{"compound": "complex of one oxygen vacancy and 2 additional fluorine atoms near the boundary between an amorphous Al2O3 film and bixbyite-phase In2O3(001)", "system": "0.1 Å into the amorphous Al2O3 from interface 1", "method": "r2SCAN meta-GGA", "remark": "one site in one model; a nearby site is lower; a lower state of another sort isn't counted; a lower structure may be missing; not checked against measurements", "binding energy (positive if bound) relative to 2 separate atoms of interstitial F 5.2 Å into the amorphous Al2O3 (Fermi level at the VBM of bixbyite In2O3) [eV]": 1.90, "binding energy (positive if bound) relative to 2 separate atoms of interstitial F 5.2 Å into the amorphous Al2O3 (Fermi level at mid-gap of bixbyite In2O3) [eV]": 1.90, "binding energy (positive if bound) relative to 2 separate atoms of interstitial F 5.2 Å into the amorphous Al2O3 (Fermi level at the CBM of bixbyite In2O3) [eV]": 1.90}